Calculated properties

compound	space group	case	theory	remark	result
cluster of 4 Pd atoms on α-cristobalite SiO₂(101) terminated by 2.4 OSi(CH3)3 and 2.4 OH groups per square nanometer	-	lowest-energy 3D or upright configuration	r2SCAN+rVV10	may include a change of the surface itself; an atom lies within the surface	shortest Pd-Pd bond length in the cluster 2.52 angstrom; shortest bond length to surface H 2.02 angstrom; cluster net charge from Bader analysis 0.05 e; net spin magnetisation of the cluster by Hirshfeld partitioning 1.9 μB; cluster/support interaction energy with the isolated cluster kept at its adsorbed geometry (positive for attraction) 2.37 eV
monoclinic HfO₂	P2₁/c, #14	point defect Rh_Hf, charge +1, spin 1, about C1 symmetry, nucleus: O with 1 Rh at 1.90 Å and 2 Hf at 2.09 to 2.17 Å, 1.9 Å from the atom with the most spin	r2SCAN on HSE06 geometries	-	¹⁷O nuclear quadrupole coupling e²Qq/h -6.02 MHz; net spin within the atom's Voronoi cell 0.133 electrons
bare β-Si3N4(10-10)	-	etch step *NH + HBr(g) → Br (on 1 Si) + *NH-H (HBr splitting its H-Br bond; once the site has reacted with 1 HBr), 1.32 nm² cell	r2SCAN+rVV10	other bonds change too	Δμ⊥ per cell (initial surface → TS, outward positive) 0.18 e Å
hydroxylated α-Al₂O₃(0001) surface with 15.3 bridging OH groups per nm²	-	Al atom (bonded to 3 N, and to O of the surface) of intact adsorbed Al(NMe2)3, adsorbed at an areal density of 0.73/nm²	r2SCAN+rVV10	-	shortest Al–N bond 1.84 angstrom; largest bonded Al–N distance 1.87 angstrom; r(Al_ads–O_surf) 1.89 angstrom; z − z(top heavy atom of the adsorbate-free surface) 2.1 angstrom
isolated Ti adatom on graphene under 3% biaxial tensile strain	-	-	rev-vdW-DF2	the same calculation in r2SCAN+rVV10 missed its lab check on metal adatoms; a closer site of lower spin may have been missed	adatom binding energy relative to the free atom (negative = bound) -2.092 eV
ZnTe (F-43m) with Na on 6.25% of the Zn sites (1.1×10²¹ cm⁻³)	-	periodic array of neutral dopants, at the undoped r2SCAN+rVV10 lattice, no spin-orbit coupling	LAK on r2SCAN geometries	not checked against measurements	Ec(L) − E_CBM in the undoped host 0.256 eV; change with doping in the height of the L valley above the conduction band edge -0.005 eV
reaction Ni(CH2CHCH2)(Cp)* → Ni(CH2CHCH)(Cp)* + H* on Ni-terminated δ-Ni2Si(100) (axes b < a < c) precovered with 2.9 N(CH3)2 per nm²	-	slab cell with a surface area of 1.05 nm²	r2SCAN+rVV10//rev-vdW-DF2	the same calculation in rev-vdW-DF2 missed its lab check on clean surfaces' barriers; the surface itself rearranges; the layer rearranges into a higher form than its reference, and a lower one may exist; it binds differently on the clean surface	transition-state energy relative to that on the clean surface, both referenced to the gas phase 2.26 eV
gaseous Ru(C2H4)(CO)3	-	name: tricarbonyl(ethylene)ruthenium	binary-encounter-Bethe (BEB) theory on G0W0 levels//ωB97X-D3(BJ)	not checked against measurements	maximum total electron-impact ionization cross section 20.9 Å²; electron kinetic energy at the ionisation cross-section peak (E_peak) 82 eV
Ta(CH₃)₃Cl₂(a) → Ta(CH₂)(CH₃)₂Cl₂(a) + H(a) on Si-terminated TaSi₂(10-12) predosed to a coverage of 6.5 I atoms/nm²	-	slab cell with a surface area of 1.53 nm²	r2SCAN+rVV10//rev-vdW-DF2	the same calculation in rev-vdW-DF2 missed its lab check on clean surfaces' barriers; the surface itself rearranges; the layer rearranges into a higher form than its reference, and a lower one may exist; the search may have missed a lower arrangement of the layer; it binds differently on the clean surface	transition-state energy relative to that on the clean surface, both referenced to the gas phase 2.58 eV
V₂AlC	P6₃/mmc, #194	lanthanum diffusion via vacancies, on the Al sublattice, in a pair with one Al vacancy	PBEsol on r2SCAN geometries	the same calculation in r2SCAN missed its lab check; may not be converged with the cell's size	activation energy of diffusion at a fixed vacancy concentration -0.02 eV
4H-SiC	P63mc	B on Si's site next to Cl on C's site, 4H polytype, charge -1, spin 1/2, on the hexagonal site of C and the quasi-cubic site of Si, about C1 symmetry, nucleus: Si with 4 C at 1.88 to 1.89 Å, 2.68 Å from the atom with the most spin	r2SCAN on HSE06 geometries	rough, as it's sensitive to the k-mesh; the isotropic part lacks core polarization	Si-29 contact hyperfine constant -30.2 MHz; ²⁹Si anisotropic HFCC A_aniso (A∥ = A_iso + 2A_aniso) -1.12 MHz
Si(100)-(2×1), with one Br on each dimer atom	-	one impact of a neutral 25 eV Br atom, incident along the normal, aimed at a point 0.1 Å from the highest Si atom, on a line that passes 0.77 Å from Br 2.1 Å above the top and 0.10 Å from Si at the top, slab at 0 K	r2SCAN molecular dynamics	not checked against measurements; one trajectory, not a mean	relaxed depth of the remaining Br relative to the host's highest atom, positive below -2.3 angstrom; number of slab bonds broken and not re-formed between the remaining atoms after relaxation 4; number of bonds formed in the slab between the remaining atoms after relaxation 6
a Si vacancy near the interface of SiO2 on the polar faces of 4H-SiC (model 4)	-	1.3 Å into the 4H-SiC from interface 2, the C face, (000-1), of 4H-SiC against SiO2, at a site bonded to 4 C	HSE06	one site in one model; the defect moves or rebonds away from this site; this method missed its lab check	isotropic hyperfine constant a_iso for C-13 on the atom carrying the most spin, charge state +1 114.9 MHz
non-crystalline In-Ga oxide of metal composition In:Ga = 3:1	-	O atom (bonded to 4 In; 1.98 Å from the defect) at interstitial H (charge +1; as a hydroxyl; nearest metals In at 2.7 Å, In at 2.7 Å, In at 2.8 Å, In at 2.9 Å and In at 3.0 Å)	r²SCAN	not checked against measurements; a learned potential made the glass; includes a lasting rearrangement of the glass; without the cell's charged background, about 0.2 eV higher per unit of positive charge; with the core hole its sign may differ	initial-state O 1s binding energy relative to the average for oxygen in the defect-free film -0.16 eV; O 1s binding energy shift without final-state effects, relative to the same atom in the absence of the defect 0.06 eV
underdense amorphous InGaZnO₄ of density 5.24 g/cm³	-	O atom (bonded to 1 In and 2 Zn; to 2 In and 2 Zn without the defect; 1.92 Å from the defect) at an O vacancy with one H 2.3 Å away (charge +1; as H on metal; the missing O was bonded to 1 In, 1 Ga and 1 Zn; the metals nearest to the vacant site are In at 2.1 Å, Zn at 2.4 Å, Ga at 3.3 Å, In at 3.5 Å and Zn at 3.7 Å)	HSE06 on r2SCAN geometries	such values missed their lab check; a learned potential made the glass; includes a lasting rearrangement of the glass; the sign means little, as η is near 1	¹⁷O NMR quadrupolar coupling parameter C_Q -5.88 MHz
rutile TiO₂	P4₂/mnm, #136	point defect Os_Ti, overall spin moment 1 μB when the defect charge is -1, 0 μB when it is -2	HISS	the spin is unsure; a lower electronic state was found; depends on the cell's size; such barriers missed their lab check, and real ones can be far lower	height of the crossing point above the initial-state minimum in the configuration coordinate diagram, electron capture at q = -1 0.03 eV; Eb (Marcus), electron capture, q = -1 0.04 eV
rutile GeO₂	-	point defect Al_Ge, overall spin moment 1 μB when the defect charge is 0, 0 μB when it is -1	HSE06	-	transition level ε(0/−1) measured from the VBM 0.24 eV; transition level ε(0/−1) measured down from the CBM 3.53 eV
Ta diffusion along the Σ11 (113)[1-10] symmetric tilt grain boundary in fcc Ir	-	-	GGA-PBEsol	the same calculation in r2SCAN missed its lab check	segregation energy relative to the most stable site in bulk Ir (negative = favourable) -0.10 eV
monoclinic ZrO2	P21/c	C on O's site, on the O site with 4 Zr neighbours at a mean 2.21 Å, net spin 1 μB at charge -1 and 0 μB at charge -2	DD-r2SCAN	one charge is never the lowest (negative U); the host also self-traps holes; from an extrapolated curve; such barriers missed their lab check, and real ones can be far lower	classical hole capture barrier at charge -2 from the configuration coordinate diagram 1.61 eV
transition state in the aqueous cleavage of the Si-O bond of SiH2(GeH3)-OH (a cluster model of SiGe) by H3PO4	-	3 further explicit waters, etchant at 1 mol/L, direct path with no adduct; at this point: Si-O forms, Si-O breaks and 3 H transfers	B3LYP-D4/C-PCM	-	distance between the central Si and the leaving O 1.708 angstrom; magnitude of the imaginary frequency ν‡ 323 cm^-1; bond-forming Si–O distance 2.827 angstrom; ∠(incoming group···central atom–leaving group) 164 deg
amorphous La2Hf2O7	-	reaction Hf-O + H2 → Hf-H + H-O of one molecule with one Hf-O bond, at one 2.15 Å bond picked for a low transition state and for a low product, with the attacked Hf bonded to 6 O, and the leaving O to 2 Hf and 2 La at angles of 90°, 123° and 126° to the bond	PBE0-D3(BJ) on r2SCAN+rVV10 geometries	barely checked against measurements; a learned potential made the glass; other bonds change too; probably about 0.2 eV too low, to judge by coupled cluster on molecules; the search is unsure in glasses with a metal	activation energy Ea from the lowest-energy pre-reaction state at the bond 0.14 eV
Sb2Te3	-	recoiling Te atom, tetradymite structure, bonded to 3 Sb, 140-atom cell at 0 K, at r2SCAN+rVV10's lattice, kicked along [0.93 -1 0.07 -0.01], 36° from pointing at a bonded neighbour, on a line that passes 1.8 Å from the Sb atom 2.4 Å ahead, one trajectory after a recoil of 8.29 eV	PBEsol on r2SCAN geometries	not checked against measurements	trajectory maximum of E_pot − E_pot(perfect crystal) 5.62 eV
gas-phase abstraction by NH₂ from the cobalt complex Co(tmeda)Cl₂, yielding Co(CH₃N(CH₃)CH₂CHN(CH₃)CH₃)Cl₂ and NH₃	-	tmeda: tetramethylethylenediamine	ωB97X-D3(BJ)	spin-contaminated	ΔS_rxn at 298 K and 1 bar 16.2 J/(mol K); ZPE contribution to the enthalpy of reaction 3.7 kJ mol⁻¹
wurtzite AlN	P6₃mc, #186	nearest-neighbor Be_Al–Zn_Al pair, spin-1/2 center with charge -1, near-Cs symmetry	HSE06	-	total spin population on the Al atoms 0.01 electrons; total spin population on the Be atoms -0.01 electrons; total spin population on the N atoms 0.95 electrons; total spin population on the Zn atoms 0.05 electrons
Langmuir–Hinshelwood step acac(a) + H₂O(a) → Hacac(a) + OH(a) over Rh(100)	-	Hacac: acetylacetone (enol), acac: acetylacetonate	RPBE//rev-vdW-DF2	not checked against measurements	reaction energy E_rxn, non-interacting separate adsorbates -0.12 eV
O_i defect in amorphous In-Ga-Zn oxide, cation ratio In:Ga:Zn = 1:4:1	-	site hosting a peroxo group at defect charge 0, one O having Ga neighbors at 1.92 and 1.95 Å, its partner Ga at 2.03 Å and Zn at 2.06 Å	HSE06	a learned potential made the glass; not checked against measurements, and a related check on crystals missed; a single hole may be bound too weakly; one site in one model; includes a lasting rearrangement of the glass	effective correlation energy U -0.82 eV
reaction Ru(C6H6)(chd)* + O* → Ru(C6H6)* + cyclo[CH(O)CH2CH2CHCHCH]* on Ru(10-11)	-	chd: 1,3-cyclohexadiene	r2SCAN+rVV10//rev-vdW-DF2	the same calculation in rev-vdW-DF2 missed its lab check; the path may rise further; only an estimate, as no saddle converged	energy barrier measured from the isolated adsorbed reactants 1.57 eV
antipolar orthorhombic (Pbca) HfO2 with S on 1.56% of the anion sites	-	stress-free, Hf32O63S cell	HSE06 on r2SCAN+rVV10 geometries	not checked against measurements	ΔE relative to the polar Pca2_1 phase -15.9 meV per formula unit
bilayer of GaSe-type Ga2SeTe (Se-Ga-Ga-Te from the bottom) on SnSe2 in AbC CaaC stacking	-	atomic planes listed from the bottom, A/B/C for anions, layers strained to share one in-plane unit cell	HSE06-D3(BJ) on r2SCAN+rVV10 geometries	not checked against measurements	potential step (top vacuum minus bottom vacuum) 356.8 mV
amorphous-phase Ga₂O₃	-	one Ne atom, at one cell's bottleneck, in a ring of 6 Ga and 6 O atoms, centred 0.73 Å from the nearest atom of the undisturbed glass, closest contact Ne to Ga 2.31 Å, at the transition state	r2SCAN+rVV10	a learned potential made the glass; bonds of the glass change; the barrier is only a lower bound for its path; one of the path's saddles is unconfirmed, so the barrier may be too low; a lower path may be missing	Bader charge on Ne -0.06 e; maximum displacement magnitude among the glass matrix atoms 1.68 angstrom; glass strain energy 2.32 eV; residual strain energy E_strain after removing the gas 0.66 eV
hexagonal La₂O₃	-	nearest-neighbor Zr_La–Vac_O pair, charge 0, spin 1/2, on the O site with 4 La at a mean 2.39 Å, about Cs symmetry, nucleus: La with 7 O at 2.37 to 2.88 Å, 3.62 Å from the atom with the most spin, mean of 2 alike	r2SCAN on HSE06 geometries	this charge is never the stable one	net spin within the atom's Voronoi cell 0.043 electrons
a Ga dangling bond (backed by three N) with added NH2 near the interface of SiO2 on the polar faces of Al0.25Ga0.75N	-	0.6 Å into the Al0.25Ga0.75N from interface 1, the metal face, (0001), of Al0.25Ga0.75N against SiO2	TASK	one site in one model; a metastable level in HSE06; a lower structure may be missing; the passivant also bonds to other atoms; its depth differs with its charge; the same calculation in HSE06 missed its lab check	energy of the +2/+1 transition level relative to the valence-band edge of Al₀.₂₅Ga₀.₇₅N 0.14 eV